DFT results

At the HSE06 hybrid DFT level, O vacancy with added N near the amorphous La2O3/amorphous SiO2 interface (1.8 Å into the a-La2O3 from interface 1) (remark: one site in one model; the passivant doesn't stay bonded at the defect; the defect moves or rebonds away from this site; includes a wider rearrangement of the stack; an unsure charge correction; its depth differs with its charge; this method missed its lab check) shows a thermodynamic charge-state transition energy (+5/+4) measured from the valence band top of amorphous La2O3 of 2.23 eV.